Te in 3 µm thick Si doped to 1.2 × 10¹⁵ cm⁻³ was studied in VASP (PBE, one k-point), where its log₁₀ of the current density under dark conditions equals -16.7 A/cm².
the Se–Ga pair in 2 µm thick Si doped to 1.2 × 10¹⁵ cm⁻³ was studied in drift-diffusion with capture rates from HSE06-corrected PBE levels and PBE couplings, where its log₁₀ of the current density under dark conditions equals -20.0 A/cm².
Within SRH generation in a device model with HSE06 levels and capture coefficients, a 700 nm Ga14In22N36 layer (doping level 2.5E17/cm³) containing Ca impurities is found to have a log₁₀ of the current density under dark conditions of -14.9 A/cm².